Task: estimate the r2SCAN+rVV10 result for CuGeP in Cc.
Answer: calculated density 5.36 g cm⁻³, E$_{hull}$ (compound itself excluded from the hull) 111 meV atom⁻¹, energy of cohesion 3.90 eV/atom and density of states at the Fermi energy 0.07 per eV per atom

Q: What does DFT-r2SCAN give for Mn2CuAl3 in C2/m?
A: The calculated density is 5.18 g cm⁻³, the E$_{hull}$ (compound itself excluded from the hull) is 23 meV atom⁻¹, the energy of cohesion is 3.80 eV/atom and the density of states at the Fermi energy is 0.43 per eV per atom.

Q: What does r2SCAN+rVV10 give for BiS$_2$ in P2$_1$/c?
A: The calculated density is 6.40 g cm⁻³ and the energy of cohesion is 3.22 eV/atom.

Task: estimate the r2SCAN+rVV10 result for GeSi$_2$Se$_6$ in Fdd2.
Answer: calculated density 4.27 g cm⁻³, E$_{hull}$ (compound itself excluded from the hull) 1 meV atom⁻¹ and energy of cohesion 3.76 eV/atom